Relaxed structures from a DFT study of these cases:
- a Si vacancy with added H near the interface of pseudomorphic Si0.75Ge0.25 on Si(001)
- a Si vacancy near the interface of pseudomorphic Si0.75Ge0.25 on Si(001)

They can include metastable forms and reference structures, such as a clean host or a free molecule. Learned potentials proposed many of the starting structures, and made any amorphous part.

A periodic cell (Ge30HSi209, net moment 1 μB), relaxed in r2SCAN:
240
Lattice="12.174 0 0 0 12.174 0 0 0 32.9198" pbc="T T T"
Si 7.908 0.59 0.684
Si 11.559 1.844 0.69
Si 3.034 3.023 0.706
Si 6.674 4.277 0.684
Ge 10.337 5.466 0.709
Si 1.823 6.674 0.704
Si 5.461 7.913 0.699
Ge 9.114 9.126 0.709
Ge 0.622 10.3 0.689
Si 4.263 11.555 0.711
Ge 0.013 0.02 2.087
Si 3.659 1.209 2.078
Ge 7.309 2.437 2.08
Si 10.969 3.627 2.103
Si 2.408 4.844 2.06
Si 6.105 6.101 2.052
Si 9.75 7.303 2.116
Si 1.23 8.474 2.106
Si 4.856 9.73 2.083
Si 8.472 10.972 2.086
Ge 4.25 5.495 3.44
Si 7.911 6.708 3.437
Si 1.865 0.608 3.468
Si 5.47 1.796 3.461
Si 9.163 3.028 3.476
Si 0.604 4.273 3.459
Si 11.581 7.893 3.475
Si 3.04 9.133 3.467
Si 6.67 10.35 3.46
Ge 10.307 11.566 3.497
Si 6.093 0.004 4.842
Si 3.62 7.322 4.845
Si 7.301 8.518 4.793
Si 10.98 9.711 4.831
Si 2.472 10.975 4.829
Si 9.726 1.245 4.895
Ge 1.217 2.436 4.87
Ge 4.875 3.627 4.878
Ge 8.538 4.88 4.853
Si 0.012 6.079 4.857
Si 7.893 0.646 6.227
Si 1.83 6.688 6.229
Ge 5.488 7.894 6.212
Ge 9.142 9.088 6.206
Ge 0.627 10.372 6.228
Si 4.268 11.62 6.208
Si 11.543 1.829 6.272
Si 3.038 3.054 6.288
Si 6.714 4.259 6.265
Si 10.389 5.471 6.252
Si 0.012 0.036 7.649
Si 3.668 1.234 7.628
Si 7.314 2.449 7.626
Si 10.97 3.658 7.639
Si 2.442 4.885 7.63
Si 6.093 6.063 7.629
Si 9.736 7.258 7.621
Si 1.224 8.507 7.59
Ge 4.898 9.798 7.612
Ge 8.551 10.986 7.62
Si 1.846 0.641 9
Si 5.489 1.87 8.991
Si 9.14 3.043 9
Si 0.624 4.277 9.005
Si 4.277 5.459 8.996
Si 7.919 6.663 8.978
Ge 11.569 7.927 9.007
Ge 3.021 9.154 9.01
Si 6.728 10.376 9.016
Si 10.388 11.589 9.032
Ge 6.144 0.055 10.397
Si 9.748 1.231 10.379
Si 1.264 2.469 10.368
Si 4.884 3.665 10.394
Si 8.51 4.86 10.357
Si 0.043 6.09 10.389
Ge 3.68 7.282 10.42
Ge 7.337 8.52 10.382
Si 10.971 9.775 10.416
Si 2.399 10.999 10.385
Ge 10.34 5.529 11.742
Si 7.978 0.667 11.818
Ge 11.603 1.818 11.76
Si 3.054 3.081 11.765
Si 6.718 4.275 11.758
Si 1.825 6.69 11.8
Si 5.527 7.889 11.803
Si 9.158 9.178 11.787
Si 0.625 10.36 11.777
Ge 4.246 11.598 11.772
Si 3.632 1.269 13.145
Si 1.258 8.542 13.132
Si 7.362 2.506 13.168
Ge 10.976 3.687 13.191
Si 2.458 4.888 13.168
Si 6.14 6.078 13.164
Si 9.726 7.358 13.151
Ge 4.914 9.73 13.19
Si 8.553 10.993 13.162
Si 0.027 12.154 13.172
Si 1.85 0.604 14.514
Ge 5.495 1.86 14.523
Si 4.305 5.486 14.511
Ge 11.577 7.969 14.526
Si 3.049 9.124 14.546
Si 10.37 11.579 14.533
Si 9.136 3.151 14.602
Si 0.652 4.289 14.552
Si 7.946 6.726 14.552
Si 6.766 10.374 14.568
Si 6.096 0.006 15.91
Ge 9.735 1.254 15.916
Ge 1.245 2.438 15.927
Si 4.902 3.705 15.927
Si 3.721 7.305 15.874
Si 7.363 8.541 15.93
Si 10.96 9.79 15.94
Si 2.458 10.969 15.884
Si 8.591 4.991 16.015
Ge 0.031 6.111 15.971
Si 7.875 0.643 17.287
Si 11.565 1.86 17.323
Si 3.098 3.068 17.302
Si 6.728 4.311 17.291
Si 1.944 6.7 17.259
Si 5.522 7.934 17.261
Si 9.168 9.16 17.341
Si 0.635 10.392 17.253
Si 4.271 11.572 17.261
Si 10.398 5.652 17.486
Si 1.371 8.562 18.542
Si 3.666 1.217 18.637
Si 7.299 2.466 18.646
Si 6.112 6.122 18.648
Si 4.909 9.755 18.619
Si 8.498 11.004 18.626
Si 12.168 0.007 18.652
Si 10.957 3.693 18.677
Si 2.465 4.882 18.66
Si 9.835 7.553 18.959
H 0.264 8.082 19.407
Si 1.831 0.6 19.992
Si 5.479 1.826 20.005
Si 9.13 3.032 20.012
Si 0.623 4.268 20.014
Si 4.289 5.483 20.015
Si 7.919 6.727 20.046
Si 3.11 9.139 19.985
Si 6.705 10.348 20.004
Si 10.334 11.511 19.983
Si 10.784 9.473 21.108
Si 2.399 10.922 21.337
Si 9.723 1.176 21.354
Si 1.214 2.418 21.358
Si 4.862 3.643 21.369
Si 8.502 4.857 21.372
Si 12.149 6.03 21.406
Si 3.628 7.294 21.359
Si 7.226 8.511 21.398
Si 6.059 12.16 21.359
Si 0.494 10.184 22.538
Si 7.892 0.581 22.717
Si 11.549 1.788 22.702
Si 3.031 3.026 22.72
Si 6.682 4.242 22.731
Si 10.323 5.444 22.733
Si 1.801 6.674 22.711
Si 5.42 7.894 22.749
Si 9.09 9.088 22.694
Si 4.221 11.541 22.713
Si 1.177 8.499 24.046
Si 12.126 12.061 23.974
Si 3.628 1.191 24.074
Si 7.287 2.407 24.082
Si 10.937 3.607 24.083
Si 2.419 4.847 24.077
Si 6.064 6.066 24.09
Si 9.71 7.278 24.078
Si 4.832 9.728 24.09
Si 8.505 10.925 24.065
Si 1.776 0.541 25.378
Si 5.457 1.796 25.437
Si 9.111 3.008 25.446
Si 0.589 4.234 25.431
Si 4.241 5.452 25.444
Si 7.894 6.67 25.446
Si 11.542 7.886 25.429
Si 2.999 9.116 25.426
Si 6.677 10.319 25.431
Si 10.334 11.528 25.416
Si 9.729 1.181 26.794
Si 1.188 2.383 26.763
Si 4.851 3.622 26.798
Si 8.503 4.839 26.802
Si 12.153 6.062 26.795
Si 3.623 7.287 26.786
Si 7.286 8.499 26.8
Si 10.94 9.712 26.793
Si 2.406 10.937 26.79
Si 6.072 12.146 26.796
Si 3.018 3.004 28.139
Si 5.454 7.891 28.149
Si 7.898 0.58 28.157
Si 11.552 1.802 28.155
Si 6.675 4.233 28.162
Si 10.329 5.453 28.159
Si 1.807 6.675 28.155
Si 9.114 9.112 28.159
Si 0.589 10.328 28.157
Si 4.239 11.543 28.152
Si 3.639 1.198 29.52
Si 7.291 2.408 29.523
Si 10.946 3.631 29.524
Si 2.419 4.841 29.504
Si 6.062 6.065 29.514
Si 9.721 7.282 29.516
Si 1.206 8.504 29.519
Si 4.855 9.717 29.511
Si 8.509 10.938 29.526
Si 12.166 12.155 29.52
Si 1.817 0.591 30.886
Si 5.463 1.808 30.89
Si 9.116 3.022 30.884
Si 0.604 4.246 30.881
Si 4.239 5.457 30.881
Si 7.888 6.681 30.873
Si 11.551 7.892 30.871
Si 3.039 9.109 30.881
Si 6.677 10.333 30.879
Si 10.34 11.558 30.881
Si 1.214 2.423 32.248
Si 8.489 4.853 32.23
Si 0.012 6.082 32.238
Si 7.267 8.501 32.236
Si 10.946 9.722 32.217
Si 2.465 10.946 32.236
Si 9.736 1.205 32.256
Si 4.851 3.639 32.254
Si 3.64 7.286 32.255
Si 6.079 12.157 32.252

A periodic cell (Ge30HSi209, charge +1), relaxed in r2SCAN:
240
Lattice="12.174 0 0 0 12.174 0 0 0 32.9198" pbc="T T T"
Si 7.91 0.596 0.688
Si 11.558 1.851 0.693
Si 3.034 3.028 0.712
Si 6.677 4.282 0.69
Ge 10.34 5.471 0.714
Si 1.825 6.68 0.709
Si 5.465 7.92 0.705
Ge 9.117 9.132 0.713
Ge 0.623 10.306 0.692
Si 4.264 11.561 0.716
Ge 0.012 0.024 2.088
Si 3.659 1.213 2.082
Ge 7.311 2.441 2.084
Si 10.97 3.631 2.106
Si 2.408 4.848 2.063
Si 6.106 6.106 2.056
Si 9.751 7.307 2.118
Si 1.23 8.479 2.108
Si 4.857 9.735 2.087
Si 8.473 10.977 2.087
Ge 4.252 5.495 3.44
Si 7.914 6.708 3.437
Si 1.866 0.608 3.468
Si 5.472 1.796 3.462
Si 9.166 3.028 3.477
Si 0.606 4.273 3.461
Si 11.583 7.893 3.476
Si 3.042 9.133 3.467
Si 6.673 10.351 3.46
Ge 10.309 11.566 3.497
Si 6.095 0.002 4.84
Si 3.619 7.319 4.843
Si 7.303 8.517 4.791
Si 10.981 9.71 4.83
Si 2.472 10.973 4.826
Si 9.729 1.243 4.893
Ge 1.218 2.434 4.869
Ge 4.877 3.626 4.876
Ge 8.54 4.878 4.853
Si 0.012 6.077 4.856
Si 7.897 0.64 6.222
Si 10.392 5.464 6.25
Si 1.832 6.682 6.226
Ge 5.49 7.887 6.205
Ge 9.145 9.081 6.202
Ge 0.629 10.366 6.225
Si 4.27 11.615 6.203
Si 11.546 1.824 6.27
Si 3.041 3.049 6.284
Si 6.716 4.253 6.261
Si 0.014 0.028 7.645
Si 3.67 1.226 7.621
Si 7.317 2.441 7.619
Si 10.972 3.65 7.636
Si 2.442 4.878 7.625
Si 6.095 6.056 7.622
Si 9.737 7.25 7.616
Si 1.223 8.5 7.585
Ge 4.897 9.789 7.602
Ge 8.553 10.978 7.612
Si 1.851 0.629 8.994
Si 5.493 1.857 8.98
Si 9.143 3.03 8.993
Si 0.628 4.265 9.001
Si 4.279 5.449 8.986
Si 7.921 6.65 8.971
Ge 11.571 7.915 9.002
Ge 3.023 9.145 9.002
Si 6.729 10.36 9.002
Si 10.39 11.576 9.024
Si 8.51 4.845 10.348
Ge 6.142 0.035 10.379
Si 9.749 1.215 10.369
Si 1.27 2.454 10.361
Si 4.888 3.653 10.379
Si 0.045 6.077 10.382
Ge 3.68 7.271 10.408
Ge 7.337 8.506 10.37
Si 10.972 9.763 10.409
Si 2.402 10.987 10.379
Ge 11.607 1.797 11.746
Si 6.718 4.257 11.748
Ge 10.341 5.509 11.732
Si 7.973 0.637 11.796
Si 3.067 3.063 11.753
Si 1.83 6.673 11.791
Si 5.527 7.875 11.789
Si 9.157 9.162 11.775
Si 0.628 10.345 11.767
Ge 4.253 11.581 11.764
Si 3.642 1.254 13.136
Si 7.348 2.469 13.14
Si 6.131 6.062 13.148
Si 9.724 7.339 13.136
Si 1.265 8.527 13.119
Ge 10.977 3.662 13.175
Si 2.467 4.867 13.152
Ge 4.921 9.71 13.181
Si 8.553 10.973 13.153
Si 0.03 12.136 13.164
Si 1.857 0.594 14.496
Ge 5.5 1.837 14.527
Si 0.662 4.258 14.527
Si 4.304 5.472 14.508
Si 7.94 6.705 14.531
Ge 11.579 7.948 14.503
Si 3.055 9.111 14.534
Si 10.372 11.554 14.521
Si 9.127 3.088 14.556
Si 6.772 10.355 14.566
Ge 9.738 1.222 15.911
Ge 1.246 2.417 15.92
Si 4.889 3.686 15.923
Si 8.539 4.913 15.934
Ge 0.042 6.083 15.927
Si 3.714 7.294 15.869
Si 7.363 8.51 15.927
Si 10.977 9.767 15.924
Si 2.478 10.967 15.861
Si 6.11 12.156 15.918
Si 0.659 10.395 17.219
Si 7.9 0.595 17.301
Si 11.572 1.817 17.316
Si 3.084 3.062 17.303
Si 6.719 4.274 17.286
Si 10.375 5.493 17.343
Si 1.928 6.698 17.251
Si 5.517 7.922 17.263
Si 9.202 9.116 17.334
Si 4.275 11.565 17.26
Si 1.354 8.576 18.521
Si 3.667 1.216 18.635
Si 7.303 2.431 18.645
Si 6.087 6.092 18.636
Si 4.901 9.749 18.623
Si 10.95 3.64 18.662
Si 2.443 4.889 18.655
Si 9.729 7.281 18.743
Si 8.53 10.944 18.652
Si 0.016 12.154 18.65
H 0.185 8.176 19.335
Si 1.823 0.646 19.995
Si 5.477 1.823 20.009
Si 9.13 2.999 20.013
Si 0.567 4.362 19.998
Si 4.264 5.489 20.016
Si 7.898 6.673 20.046
Si 3.083 9.165 19.986
Si 6.707 10.336 20.007
Si 10.383 11.453 19.999
Si 2.417 10.973 21.35
Si 9.742 1.145 21.362
Si 1.187 2.487 21.355
Si 4.851 3.649 21.366
Si 8.489 4.821 21.384
Si 12.027 6.192 21.355
Si 3.621 7.319 21.353
Si 7.262 8.505 21.385
Si 10.912 9.584 21.378
Si 6.075 12.162 21.362
Si 7.902 0.583 22.723
Si 11.55 1.815 22.707
Si 3.015 3.055 22.717
Si 6.664 4.24 22.741
Si 10.293 5.475 22.739
Si 1.753 6.74 22.673
Si 5.436 7.905 22.739
Si 9.092 9.09 22.747
Si 0.587 10.292 22.678
Si 4.24 11.564 22.723
Si 3.628 1.219 24.076
Si 7.287 2.413 24.087
Si 10.938 3.634 24.084
Si 2.382 4.886 24.051
Si 6.059 6.078 24.091
Si 9.696 7.283 24.123
Si 1.201 8.523 24.099
Si 4.844 9.739 24.09
Si 8.502 10.946 24.097
Si 12.147 12.146 24.054
Si 1.803 0.589 25.425
Si 5.455 1.815 25.441
Si 9.107 3.033 25.445
Si 0.584 4.261 25.437
Si 4.218 5.482 25.428
Si 10.335 11.552 25.441
Si 7.874 6.68 25.47
Si 11.543 7.905 25.45
Si 3.028 9.13 25.456
Si 6.673 10.336 25.451
Si 9.727 1.21 26.806
Si 1.196 2.424 26.79
Si 4.839 3.648 26.79
Si 8.496 4.853 26.817
Si 12.153 6.08 26.811
Si 3.632 7.299 26.808
Si 7.281 8.515 26.819
Si 10.942 9.732 26.812
Si 2.416 10.956 26.808
Si 6.065 12.168 26.808
Si 7.894 0.602 28.164
Si 11.553 1.823 28.165
Si 3.025 3.032 28.156
Si 6.664 4.249 28.165
Si 10.327 5.467 28.169
Si 1.81 6.69 28.168
Si 5.458 7.903 28.171
Si 9.114 9.127 28.171
Si 0.595 10.344 28.169
Si 4.242 11.56 28.172
Si 3.639 1.217 29.531
Si 7.281 2.425 29.529
Si 10.944 3.647 29.535
Si 2.423 4.862 29.522
Si 6.065 6.076 29.529
Si 9.721 7.296 29.526
Si 1.209 8.519 29.53
Si 4.856 9.73 29.526
Si 8.508 10.956 29.531
Si 12.167 12.172 29.527
Si 1.817 0.605 30.894
Si 5.463 1.82 30.901
Si 9.112 3.035 30.888
Si 0.605 4.258 30.89
Si 4.243 5.47 30.896
Si 7.892 6.69 30.883
Si 11.553 7.903 30.878
Si 3.041 9.12 30.892
Si 6.68 10.345 30.888
Si 10.341 11.57 30.885
Si 8.49 4.862 32.238
Si 0.013 6.093 32.245
Si 7.269 8.511 32.241
Si 10.947 9.733 32.221
Si 2.464 10.957 32.242
Si 9.734 1.216 32.258
Si 1.214 2.434 32.256
Si 4.851 3.649 32.264
Si 3.642 7.298 32.265
Si 6.079 12.166 32.26

A periodic cell (Ge30HSi209, charge +2, net moment 1 μB), relaxed in r2SCAN:
240
Lattice="12.174 0 0 0 12.174 0 0 0 32.9198" pbc="T T T"
Si 7.908 0.597 0.682
Si 11.557 1.852 0.687
Si 3.034 3.03 0.707
Si 6.677 4.283 0.686
Ge 10.341 5.472 0.708
Si 1.825 6.682 0.704
Si 5.464 7.922 0.701
Ge 9.116 9.132 0.708
Ge 0.622 10.308 0.686
Si 4.262 11.562 0.711
Ge 0.009 0.027 2.085
Si 3.657 1.215 2.079
Ge 7.309 2.443 2.082
Si 10.969 3.634 2.104
Si 2.407 4.852 2.06
Si 6.106 6.108 2.053
Si 9.751 7.31 2.115
Si 1.229 8.482 2.104
Si 4.855 9.737 2.083
Si 8.47 10.979 2.084
Ge 4.254 5.494 3.435
Si 7.916 6.708 3.433
Si 1.863 0.607 3.463
Si 5.471 1.795 3.457
Si 9.166 3.027 3.471
Si 0.608 4.272 3.457
Si 11.585 7.892 3.47
Si 3.042 9.133 3.461
Si 6.671 10.351 3.455
Ge 10.308 11.566 3.49
Si 6.092 0.003 4.84
Si 3.619 7.32 4.842
Si 7.303 8.519 4.79
Si 10.979 9.711 4.827
Si 2.47 10.973 4.825
Si 9.726 1.244 4.894
Ge 1.216 2.435 4.869
Ge 4.876 3.627 4.877
Ge 8.54 4.879 4.853
Si 0.014 6.079 4.856
Si 7.895 0.638 6.22
Si 10.394 5.463 6.247
Si 1.835 6.681 6.225
Ge 5.492 7.883 6.202
Ge 9.146 9.08 6.199
Ge 0.628 10.364 6.222
Si 4.268 11.612 6.2
Si 11.546 1.822 6.267
Si 3.041 3.046 6.281
Si 6.718 4.251 6.258
Si 0.012 0.026 7.647
Si 3.668 1.224 7.624
Si 7.317 2.44 7.623
Si 10.973 3.65 7.639
Si 2.443 4.877 7.627
Si 6.096 6.056 7.625
Si 9.739 7.251 7.618
Si 1.224 8.5 7.587
Ge 4.895 9.787 7.604
Ge 8.551 10.977 7.615
Si 1.85 0.625 8.994
Si 5.492 1.854 8.981
Si 9.144 3.027 8.994
Si 0.63 4.262 9.001
Si 4.282 5.446 8.986
Si 7.925 6.648 8.972
Ge 11.573 7.912 9.003
Ge 3.025 9.141 9.004
Si 6.729 10.356 9.002
Si 10.39 11.572 9.025
Ge 6.139 0.032 10.382
Si 9.748 1.213 10.373
Si 1.269 2.451 10.365
Si 4.889 3.651 10.384
Si 8.513 4.844 10.353
Si 0.048 6.075 10.387
Ge 3.682 7.269 10.413
Ge 7.339 8.505 10.375
Si 10.973 9.76 10.413
Si 2.402 10.984 10.384
Ge 11.608 1.793 11.75
Si 6.719 4.255 11.749
Ge 10.344 5.506 11.735
Si 7.973 0.632 11.798
Si 3.067 3.059 11.754
Si 1.833 6.67 11.793
Si 5.53 7.872 11.792
Si 9.16 9.157 11.78
Si 0.629 10.341 11.771
Ge 4.254 11.577 11.768
Si 3.642 1.251 13.139
Si 7.348 2.466 13.141
Si 9.727 7.336 13.142
Si 1.267 8.524 13.125
Ge 10.978 3.66 13.18
Si 2.47 4.865 13.155
Si 6.135 6.061 13.152
Ge 4.923 9.708 13.186
Si 8.553 10.969 13.157
Si 0.029 12.133 13.168
Si 1.859 0.59 14.499
Ge 5.502 1.833 14.527
Si 0.665 4.257 14.529
Si 4.307 5.47 14.509
Si 7.943 6.703 14.535
Ge 11.582 7.945 14.508
Si 3.057 9.109 14.538
Si 10.373 11.55 14.525
Si 9.127 3.086 14.558
Si 6.776 10.35 14.57
Ge 9.737 1.219 15.912
Ge 1.247 2.415 15.921
Si 4.892 3.683 15.923
Si 8.543 4.912 15.938
Ge 0.045 6.081 15.933
Si 3.719 7.292 15.872
Si 7.37 8.508 15.934
Si 10.979 9.764 15.93
Si 2.478 10.964 15.865
Si 6.11 12.154 15.919
Si 0.66 10.393 17.224
Si 7.9 0.593 17.301
Si 11.573 1.816 17.315
Si 3.088 3.061 17.303
Si 6.721 4.273 17.287
Si 10.377 5.494 17.349
Si 1.931 6.697 17.254
Si 5.52 7.921 17.266
Si 9.206 9.112 17.342
Si 4.277 11.564 17.262
Si 1.357 8.574 18.526
Si 3.668 1.215 18.635
Si 7.303 2.429 18.645
Si 6.091 6.092 18.637
Si 4.903 9.748 18.624
Si 0.017 12.155 18.649
Si 10.951 3.638 18.66
Si 2.449 4.887 18.654
Si 8.528 10.943 18.652
Si 9.738 7.282 18.76
H 0.19 8.171 19.34
Si 1.825 0.643 19.995
Si 5.478 1.823 20.01
Si 9.13 3.001 20.012
Si 0.573 4.35 19.994
Si 4.267 5.488 20.017
Si 3.087 9.164 19.988
Si 6.706 10.338 20.009
Si 10.378 11.467 19.994
Si 7.898 6.674 20.051
Si 2.419 10.971 21.349
Si 9.739 1.152 21.364
Si 1.189 2.481 21.356
Si 4.851 3.648 21.366
Si 8.486 4.82 21.384
Si 12.033 6.165 21.356
Si 3.622 7.319 21.353
Si 7.259 8.507 21.386
Si 10.899 9.614 21.385
Si 6.074 12.162 21.362
Si 7.9 0.585 22.724
Si 11.55 1.816 22.708
Si 3.015 3.056 22.718
Si 6.663 4.241 22.742
Si 10.29 5.473 22.739
Si 1.752 6.741 22.67
Si 5.435 7.906 22.741
Si 9.086 9.092 22.749
Si 0.589 10.293 22.678
Si 4.24 11.565 22.724
Si 3.627 1.22 24.076
Si 7.285 2.414 24.088
Si 10.937 3.634 24.085
Si 2.38 4.888 24.05
Si 6.058 6.079 24.091
Si 9.697 7.285 24.121
Si 1.199 8.522 24.096
Si 4.842 9.741 24.09
Si 8.5 10.949 24.098
Si 12.145 12.147 24.054
Si 1.802 0.592 25.425
Si 5.454 1.817 25.442
Si 9.105 3.035 25.446
Si 0.584 4.264 25.437
Si 4.216 5.484 25.427
Si 11.542 7.907 25.45
Si 10.334 11.554 25.441
Si 7.874 6.682 25.469
Si 3.025 9.131 25.454
Si 6.67 10.337 25.452
Si 9.725 1.212 26.805
Si 1.194 2.427 26.789
Si 4.837 3.651 26.789
Si 8.495 4.856 26.815
Si 12.151 6.083 26.81
Si 3.63 7.302 26.806
Si 7.279 8.517 26.818
Si 10.94 9.735 26.811
Si 2.414 10.958 26.807
Si 6.063 12.171 26.808
Si 7.892 0.605 28.163
Si 11.551 1.827 28.164
Si 3.024 3.035 28.155
Si 6.663 4.252 28.164
Si 10.326 5.47 28.168
Si 1.809 6.693 28.166
Si 5.456 7.905 28.169
Si 9.112 9.13 28.17
Si 0.594 10.347 28.168
Si 4.241 11.562 28.17
Si 12.165 0.002 29.525
Si 3.637 1.22 29.529
Si 7.279 2.429 29.527
Si 10.942 3.65 29.533
Si 2.421 4.865 29.52
Si 6.063 6.079 29.527
Si 9.719 7.299 29.524
Si 1.207 8.522 29.527
Si 4.854 9.733 29.524
Si 8.506 10.959 29.529
Si 1.816 0.608 30.89
Si 5.461 1.823 30.898
Si 9.111 3.037 30.885
Si 0.605 4.26 30.886
Si 4.243 5.473 30.893
Si 7.891 6.692 30.88
Si 11.552 7.906 30.875
Si 3.039 9.122 30.889
Si 6.678 10.347 30.884
Si 10.339 11.573 30.881
Si 8.488 4.865 32.235
Si 0.012 6.096 32.242
Si 7.267 8.514 32.238
Si 10.944 9.737 32.217
Si 2.462 10.961 32.239
Si 9.732 1.22 32.255
Si 1.212 2.438 32.253
Si 4.849 3.652 32.261
Si 3.641 7.301 32.261
Si 6.076 12.17 32.256
